Q: What does G₀W₀@r2SCAN give for BaMgSbF in P4/nmm?
A: The calculated excess of the least direct gap over the band gap by G0W0, before the exciton is 0.00 eV.

Q: What does G₀W₀@r2SCAN give for C16H15N3 in P-1?
A: The calculated excess of the least direct gap over the band gap by G0W0, before the exciton is 0.00 eV.

Q: What does G₀W₀@r2SCAN give for Y2ZrMoO8 in I-4?
A: The calculated excess of the least direct gap over the band gap by G0W0, before the exciton is 0.00 eV.

Task: estimate the G₀W₀@r2SCAN result for MgCdSe2 in P-4m2.
Answer: calculated excess of the least direct gap over the band gap by G0W0, before the exciton 0.00 eV

Task: estimate the G₀W₀@r2SCAN result for Y2TiWO8 in C2.
Answer: calculated excess of the least direct gap over the band gap by G0W0, before the exciton 0.14 eV

Q: What does G₀W₀@r2SCAN give for AlTaO4 in Pbcn?
A: The calculated excess of the least direct gap over the band gap by G0W0, before the exciton is 0.14 eV.

Task: estimate the G₀W₀@r2SCAN result for Mg6TiO8 in Fm-3m.
Answer: calculated excess of the least direct gap over the band gap by G0W0, before the exciton 0.04 eV

Task: estimate the G₀W₀@r2SCAN result for dipotassium dimolybdate in P-1.
Answer: calculated excess of the least direct gap over the band gap by G0W0, before the exciton 0.00 eV